Calculated properties

Crystal & Case & Method & Remark & Common logarithm of the reaction probability per surface collision from the gas phase at 300 °C, layer blocking not included \\
\hline
decomposition of surface-bound MoO2Cl2 to surface-bound MoO2Cl and Cl on Mo(321) with 12.6 coadsorbed NH per nm² & cell cross-section 1.11 nm^2 & harmonic transition-state theory on r2SCAN+rVV10//rev-vdW-DF2 & the same calculation in rev-vdW-DF2 missed its lab check on clean surfaces' barriers; the saddle has no imaginary mode on a rigid slab; may be too fast, as any rise to the separated fragments isn't counted & 0.0 \\
decomposition of surface-bound H2O to surface-bound OH and H on Ir(211) with 1.8 coadsorbed CH2CHCH2 per nm² & cell cross-section 1.09 nm^2 & harmonic transition-state theory on r2SCAN+rVV10//rev-vdW-DF2 & the same calculation in rev-vdW-DF2 missed its lab check on clean surfaces' barriers; any barrier to entering the layer is left out & -0.7 \\